First-principles data

According to r2SCAN+rVV10, the etch step *OH + *OH → *O + H2O(g) (H2O forming from OH and a neighbouring OH; once the site has reacted with 2 HCl) on adsorbate-free bixbyite In2O3(111) (1.78 nm² surface cell) (remark: not checked against measurements; the initial surface may have a lower form; the product is barely a minimum) has a ΔE‡_rev (adsorbed products → TS) of 0.01 eV.
At the HSE level, a Si dangling bond with back-bonds to two Si and one O near the interface between SiO2 and Si0.75Ge0.25(001) pseudomorphic to Si (0.7 Å into the Si0.75Ge0.25 from interface 2, total charge +1, reaction: Si-H → bare Si + H on a nearby anion) (remark: one path at one site in one model; this method missed its lab check) shows a backward barrier of 0.03 eV.
According to LC-ωPBE, a Si dangling bond (backed by two Si and one Ge, a centre of the Pb family) near the interface of SiO2/Si0.5Ge0.5(001) interface with the Si0.5Ge0.5 strained to Si (0.9 Å into the Si0.5Ge0.5 from interface 1, total charge 0, reaction: Si• + H2O → Si-OH + H) (remark: one path at one site in one model; the bonds that change differ from those named; the released atom ends up bonded, not free; may include a change elsewhere in the stack; not checked against measurements) has a backward barrier of 1.36 eV.
According to r2SCAN+rVV10, the etch step *Ga + *OH + HCl(g) → *Ga-Cl + H2O(g) (HCl turning OH into H2O) on GaAs (110) slab with every top Ga bonded to one OH and every top As to one H (1.35 nm² surface cell) (remark: not checked against measurements; a higher saddle may lie on the way; the saddle covers only a later part of the step; the saddle covers only part of the step; the surface is metastable, as it has a lower form) has a barrier for the reverse step, starting from the adsorbed products of 0.53 eV.
According to HSE06-D3(BJ)//r2SCAN+rVV10, the reaction ZrCp(NMe2)3 → Zr(C5H5)(NMe2)2* + NMe2* (dissociative adsorption) on bare alpha-quartz SiO2 (0001) with bridging-oxygen (siloxane) termination (1.44 nm² supercell) (remark: r2SCAN+rVV10 missed its lab check on barriers; another bond may react more easily; may be largely strain; the saddle may be that of another motion) has a reverse barrier from an intermediate of 0.05 eV.
According to RPBE//r2SCAN+rVV10, the etch step *HfF5 + *O + HF(g) + HF(g) → *HfF5-F + *O-H + HF(g) (HF splitting its H-F bond over HfF5 and O, with a second HF as the proton's relay) on fluorinated monoclinic HfO2(-111), with 18.3 F per nm² (1.31 nm² cell) (remark: not checked against measurements; other bonds change too; the barrier may be largely the molecule's release from another site; the product isn't quite the equation's; the surface is metastable, as it has a lower form) has a reverse barrier from an intermediate of 0.29 eV.
At the r2SCAN+rVV10 level, the reaction AlCl3(g) → AlCl2* + Cl* (dissociative adsorption) at two neighbouring atoms of a step's edge (bare C and bare C) on otherwise H-covered 4H-SiC(0001) with bilayer steps (2.62 nm² cell) (remark: this method missed its lab check on barriers; a higher saddle may lie on the way; a spin crossing wasn't calculated; the saddle covers only a later part of the step; the saddle covers only part of the step) shows a reverse activation barrier Ea(rev) of 0.10 eV.
At the r2SCAN+rVV10 level, a Si DB backed by three Si atoms near the Si(001)/HfO2 interface (0.6 Å into the Si from interface 1, the upper (001) face of Si against HfO2, total charge 0, reaction: Si-F + H2O → Si-OH + HF) (remark: one path at one site in one model; the bonds that change differ from those named; an end point may not be fully relaxed; the path dips below its end; not checked against measurements) shows a backward barrier of 0.45 eV and a reaction energy of 0.49 eV.
According to HSE06-D3(BJ)//r2SCAN+rVV10, the etch step (*Ge)GeF3 + HF(g) + NH3(g) → *GeH + GeF4(g) + NH3(g) (HF breaking the last Ge-Ge back bond, with NH3 as the proton's relay; once the site has reacted with 2 HF) on (2×1) Ge(100) with one hydrogen atom chemisorbed on each atom of the surface dimers (1.28 nm² surface cell) (remark: r2SCAN+rVV10 missed its lab check on barriers; a higher saddle may lie on the way; may include the relief of strain in an etched pit; the saddle covers only part of the step) has a ΔE‡_rev (adsorbed products → TS) of 0.57 eV.
At the ωB97M-V//r2SCAN+rVV10 level, the etch step *InCl + Cl2(g) → *InCl-Cl + Cl (on 1 P), where Cl is shared with In (Cl2 splitting its Cl-Cl bond; once the site has reacted with 1 Cl2) on clean (110) surface of InP (1.47 nm² surface cell) (remark: not checked against measurements; a barrierless path may exist; a higher saddle may lie on the way; a lower path may exist; the saddle covers only a later part of the step; the saddle covers only part of the step) shows a barrier height for the reverse reaction of 0.08 eV.
According to HISS, threefold-coordinated Ge atom bonded to two Ge and one O, close to the HfO2/Ge(001) interface (0.4 Å into the Ge from interface 2, the lower (001) face of Ge against HfO2, total charge 0, reaction: among the atoms of Ge-H + HF, a step that breaks Ge-H, O-Hf, Hf-O, O-H and Hf-F and forms Ge-F, Hf-O and H-H) (remark: one path at one site in one model; a more direct path may be much lower; an end point may not be fully relaxed; may include a change elsewhere in the stack; more than one step, with one saddle converged; not checked against measurements) has a backward barrier of 0.33 eV.
According to HSE06-D3(BJ)//r2SCAN+rVV10, the etch step (*N)2(*NH)Si(NH2) + HF(g) → (*N)(*NH)SiF(NH2) + *NH (HF breaking the Si-N back bond (to *N), with a neighbouring group of the surface as the proton's relay) on a-Si3N4 surface at coverages of 4.3 nm⁻² for NH2 and 4.3 nm⁻² for NH (Si site with initial Si-N bond lengths of 1.71, 1.71, 1.81 and 1.85 Å, cleavage of the 1.85 Å bond, 1.16 nm² surface cell) (remark: r2SCAN+rVV10 missed its lab check on barriers; a higher saddle may lie on the way; its edge-sharing tetrahedra may be unusually reactive; one patch of a glass that a learned potential made; one site of one small amorphous model; the saddle covers only a later part of the step; the saddle covers only part of the step; the surface is metastable, as it has a lower form) has a backward barrier of 2.28 eV.
At the r2SCAN+rVV10 level, the reaction AsH3(g) → AsH2* + H* (dissociative adsorption) at the two atoms of one dimer (bare As and bare As) on clean AlAs(001) with a c(4×4)β surface reconstruction (centre dimer within its dimer block, A = 1.28 nm²) (remark: this method missed its lab check on barriers; other bonds change too) shows a reverse activation barrier Ea,r of 0.46 eV.
At the r2SCAN+rVV10 level, the etch step (*O)2(*SiCl)SiCl + Cl(g) → (*O)2SiCl2 + *SiCl• (Cl• breaking the Si-Si dimer bond; O inserted in two of its back bonds) on (2×1) Si(100) with Cl on every dimer atom, one each (1.18 nm² surface cell) (remark: this method missed its lab check on barriers; a lower path may exist; its electronic state is in doubt; semilocal DFT tends to lower or remove radicals' barriers) shows a barrier height for the reverse reaction of 2.15 eV.
At the r²SCAN level, near-interface V_O in a HfO2/SiO2/Si(110) heterostructure (0.4 Å into the amorphous SiO2 from interface 3, the second interface of SiO2 with HfO2, total charge 0, reaction: Si-Si + H2 → Si-H + H-Si) (remark: one path at one site in one model; not checked against measurements) shows a backward barrier of 2.44 eV.
According to RPBE, a Si dangling bond (backed by three C) near the interface of nitrided SiO2 on the polar faces of 4H-SiC (0.7 Å into the 4H-SiC from interface 1, the Si face, (0001), of 4H-SiC against nitrided SiO2, total charge 0, reaction: Si• + H2S → Si-SH + H) (remark: one path at one site in one model; the bonds that change differ from those named; the end was held apart, and is no minimum; a doubtful saddle; no saddle lies above both ends; not checked against measurements) has a backward barrier of 0.00 eV.